Calculated properties

Within RPBE on rescaled rev-vdW-DF2 geometries, subsurface interstitial H under the Al/Rh-terminated RhAl(110) surface (1.3 H atoms/nm², most stable site up to 2.15 Å deep) (remark: the same calculation in rev-vdW-DF2 missed its lab check on pure metals) is found to have a hydrogen absorption energy E_abs referenced to gas-phase 1/2 H₂ (negative values are exothermic) of 0.86 eV and an energy referenced to hydrogen adsorbed on the surface of 1.17 eV.

subsurface phosphorus occupying an interstitial position in Al-terminated Al₃Ta(110) (1.4 P atoms/nm², most stable site 2.15 to 5 Å deep) was studied in RPBE on rescaled rev-vdW-DF2 geometries (remark: the same calculation in rev-vdW-DF2 missed its lab check on pure metals; metastable, as a structure with a displaced host atom lies over 1 eV lower), where its E_abs = E(host + P) − E(host) − [E(PH₃, gas) − 3/2 E(H₂, gas)] equals 3.78 eV and its energy referenced to phosphorus adsorbed on the surface equals 4.35 eV.

Within rev-vdW-DF2, subsurface interstitial H in stepped Ru(101̄5) (1.0 H atoms/nm², most stable site 2.15 to 4.3 Å deep) (remark: this method missed its lab check on pure metals) is found to have a hydrogen absorption energy E_abs referenced to gas-phase 1/2 H₂ (negative values are exothermic) of 0.36 eV and an energy referenced to hydrogen adsorbed on the surface of 1.01 eV.

H at a subsurface interstitial site of Cu(110) (1.8 H atoms/nm², most stable site 2.15 to 4.3 Å deep) was studied in BEEF-vdW on rescaled rev-vdW-DF2 geometries (remark: the same calculation in rev-vdW-DF2 missed its lab check on pure metals), where its hydrogen absorption energy E_abs referenced to gas-phase 1/2 H₂ (negative values are exothermic) equals 0.69 eV and its energy referenced to hydrogen adsorbed on the surface equals 0.58 eV.

Within rev-vdW-DF2, subsurface interstitial O under the Ni/Si-terminated NiSi(111) surface (axes b < a < c, 1.3 O atoms/nm², most stable site up to 2.15 Å deep) (remark: this method missed its lab check on pure metals; a host atom moved far off its site; metastable, as a structure with a displaced host atom lies over 1 eV lower) is found to have an absorption energy (O referenced to gas-phase H₂O − H₂, negative = exothermic) of 1.99 eV and an energy referenced to oxygen adsorbed on the surface of 3.33 eV.

Within r2SCAN+rVV10 on rescaled rev-vdW-DF2 geometries, S at a subsurface interstitial site of Mo(110) (1.8 S atoms/nm², most stable site 2.15 to 4.3 Å deep) (remark: the same calculation in rev-vdW-DF2 missed its lab check on pure metals; metastable, as a structure with a displaced host atom lies over 1 eV lower) is found to have an absorption energy (S referenced to gas-phase H₂S − H₂, negative = exothermic) of 4.32 eV and an energy referenced to sulfur adsorbed on the surface of 7.56 eV.

subsurface interstitial C in stepped Ir(211) (1.4 C atoms/nm², most stable site 2.15 to 4.3 Å deep) was studied in rev-vdW-DF2 (remark: this method missed its lab check on pure metals), where its energy change on absorbing C from CH₄(g) and releasing 2 H₂(g) (negative if energetically favourable) equals 3.48 eV and its energy referenced to carbon adsorbed on the surface equals 2.26 eV.

subsurface interstitial H under the Al-terminated γ-TiAl(110) surface (indices of the four-atom cell, 1.5 H atoms/nm², most stable site up to 2.15 Å deep) was studied in RPBE on rescaled rev-vdW-DF2 geometries (remark: the same calculation in rev-vdW-DF2 missed its lab check on pure metals), where its hydrogen absorption energy E_abs referenced to gas-phase 1/2 H₂ (negative values are exothermic) equals 0.14 eV and its energy referenced to hydrogen adsorbed on the surface equals 0.51 eV.